Computed values

cubic CdTe, (Cl<sub>Te</sub>–In<sub>Cd</sub>) defect complex, charge 0, atom: Cl with 3 Cd at 2.75 to 2.76 Å and 1 In at 3.31 Å, part of the defect by r2SCAN ΔSCF (remark: such values missed their lab check, which had only other elements) → Cl 2p BE shift referenced to the chlorine-on-tellurium defect with charge +1 -0.56 eV, Cl 2p initial-state CLS vs. Cl_Te (q = +1) -0.55 eV, final-state component of the Cl 2p CLS (vs. Cl_Te with q = +1) -0.01 eV